Computed values

At the HSE06 level, C_{O}-Ca_{Al} in α-alumina (#167) (charge 0, spin 1/2, about C1 symmetry, nucleus: Ca with 5 O at 2.10 to 2.48 Å and 1 C at 2.31 Å, part of the defect, 2.31 Å from the atom with the most spin) (remark: this charge is never the stable one; the isotropic part lacks core polarization) shows a ⁴³Ca Fermi-contact hyperfine constant of 2.75 MHz and an anisotropic ⁴³Ca hyperfine constant b (A∥ = a + 2b) of -0.87 MHz.
According to RPBE ΔSCF on r²SCAN+rVV10 geometries, a C atom (in C5H5Co; bonded to H, 2 C and Co; one of 5 alike) of the adsorbed product of the step Co(C5H5)(CO)* → Co(C5H5)* + CO* (earlier: CoCp(CO)2 dissociates at its bond to CO) on bare Co(0001) slab (areal coverage of 1.19 per square nanometer) (remark: not checked against measurements; the product may have lower forms) has a core-level C 1s binding-energy shift (relative to C bonded to H, 2 C and Co in gaseous CoCp(CO)2, after adding the adsorbate-free surface's work function) of -2.12 eV.
At the r²SCAN+rVV10 level, cleavage along the (0001) plane of MoSe₂ (molybdenum diselenide) (#194) (2H, Se/Se termination, interplanar spacing 3.24 Å at the cut) (remark: on a k-mesh that may miss the band edges) shows a calculated band-gap energy at an unrelaxed cleavage opening of 0.15 Å of 1.01 eV, a calculated band-gap energy at an unrelaxed cleavage opening of 0.3 Å of 1.02 eV, a calculated band-gap energy at an unrelaxed cleavage opening of 0.45 Å of 1.04 eV, a calculated band-gap energy at an unrelaxed cleavage opening of 0.6 Å of 1.05 eV, a calculated band-gap energy at an unrelaxed cleavage opening of 0.67 Å of 1.05 eV and a calculated band-gap energy at an unrelaxed cleavage opening of 0.8 Å of 1.06 eV.
At the r2SCAN level, interstitial H (charge +1) in amorphous In-Zn oxide (In:Zn = 1:1) (remark: not checked against measurements; a learned potential made the glass; with the core hole its sign may differ; some sites aren't minima in HSE06; some sites include a lasting rearrangement of the glass) shows a spread (1σ) of the initial-state O 1s BE shift among 28 sites, each the average over O within 4 Å of the defect not in hydroxyls, relative to the same atoms in the defect-free structure of 0.06 eV.
According to harmonic transition-state theory on rev-vdW-DF2, dissociation of adsorbed TiI₄ into TiI₃* and I* on Al-terminated Al₃Ti(110) bearing 3.6 CH₃CH(CH₂)CH₃ per nm² (surface cell area 1.4 nm²) (remark: this method missed its lab check on clean surfaces' barriers; it may split as it lands; may be too fast, as any rise to the separated fragments isn't counted) has a lg(k_fwd/s⁻¹) at 200 °C of 2.1, a lg(k_fwd/s⁻¹) at 300 °C of 4.0 and a lg(k_fwd/s⁻¹) at 400 °C of 5.2.
According to r²SCAN molecular dynamics, one impact of a neutral 15 eV Ar atom on GaN(0001) covered with ¾ Cl per top-layer Ga (normal incidence (polar angle 0°), impact parameter 0.1 Å to the highest atom (Cl), 0.13 Å to Cl 2.1 Å above the top and 0.40 Å to Ga at the top, slab temperature 0 K, depths below the host's topmost atom, negative above) (remark: the total energy wasn't well conserved; one trajectory, not a mean) has a lattice kinetic energy of the slab at time 1.3 fs of 0.00 eV, a lattice kinetic energy of the slab at time 8.9 fs of 0.00 eV, a lattice kinetic energy of the slab at time 16.6 fs of 0.02 eV, a lattice kinetic energy of the slab at time 25.1 fs of 1.01 eV, a lattice kinetic energy of the slab at time 29.7 fs of 3.40 eV and a lattice kinetic energy of the slab at time 54.2 fs of 9.98 eV.
At the RPBE//rev-vdW-DF2 level, the reaction Rh(acac)(CO)2(g) → Rh(s) + CH2C(OH)CHCO(g) + 1/2 C2H2(g) + 2 CO(g) + H2(g) (acac: acetylacetonate) (remark: this method missed its lab check, putting depositions too far uphill) shows an electronic contribution to the reaction energy of 4.81 eV, a Gibbs reaction energy at 200 °C, all gases at 1 bar each of 1.93 eV, a Gibbs reaction energy at 300 °C, all gases at 1 bar each of 1.41 eV and a Gibbs reaction energy at 400 °C, all gases at 1 bar each of 0.90 eV.
At the r2SCAN level, an O atom (bonded to 2 In and 2 Zn; 3.04 Å from the defect) at an O vacancy with one H 2.4 Å away (charge -1; as H on metal; the missing O was bonded to 2 In and 2 Zn; the metals nearest to the vacant site are In at 1.8 Å, Zn at 2.2 Å, In at 2.4 Å, Zn at 2.4 Å and Zn at 3.5 Å) in a-InZnO (In:Zn = 1:2) (remark: such values missed their lab check; a learned potential made the glass; it may ionize in a larger cell; metals trap two of the electrons, and in HSE06 such forms are almost never as stable as charge +1) shows a C_Q (e²qQ/h) of ¹⁷O of 1.94 MHz and a η (EFG) of 0.52.
At the HSE06-D3(BJ)//r²SCAN+rVV10 level, the ligand transfer F* + SnCl4 → Cl* + SnFCl3, which hands Cl to a top In atom (originally bonded to 6 F) on (011̄2) facet of InF₃ (1.17 nm² surface cell) (remark: not checked against measurements) shows an E(most strongly bound state found) − E(separated reactants) of -1.55 eV and a ΔE_rxn from the most strongly bound state found to the separated products of 1.54 eV.
At the r²SCAN with semicore states level, an O atom (bonded to 1 In and 4 Zn at 2.01 to 2.31 Å) in a-InZnO (In:Zn = 1:5) (melt-quench model no. 5, without defects) (remark: such values missed their lab check; a learned potential made the glass) shows a C_Q (e²qQ/h) of ¹⁷O of 2.41 MHz.
At the RPBE level, a Ga dangling bond (backed by three N) near the interface of Al2O3 on Al0.25Ga0.75N(0001) (0.9 Å into the Al0.25Ga0.75N from interface 1, the Ga face, (0001), of Al0.25Ga0.75N against Al2O3, total charge 0, reaction: Ga• + HF → Ga-F + H) (remark: one path at one site in one model; not checked against measurements) shows a ΔE(∞), reactants and products each at infinite separation of 1.01 eV.
At the transition-state theory with Eckart tunneling on r²SCAN-D4//ωB97X-D3(BJ) level, the gas-phase oxidative-addition pathway from IrCl(CO)₃ + HI to IrHClI(CO)₃ (remark: the same calculation in ωB97M-V missed its lab check on rates; may be far slower at low pressure) shows a base-10 logarithm of the limiting high-pressure rate constant k∞ in cm³ molecule⁻¹ s⁻¹ at 100 °C of -15.5, a base-10 logarithm of the limiting high-pressure rate constant k∞ in cm³ molecule⁻¹ s⁻¹ at 200 °C of -15.2, a base-10 logarithm of the limiting high-pressure rate constant k∞ in cm³ molecule⁻¹ s⁻¹ at 300 °C of -15.0 and a base-10 logarithm of the limiting high-pressure rate constant k∞ in cm³ molecule⁻¹ s⁻¹ at 400 °C of -14.8.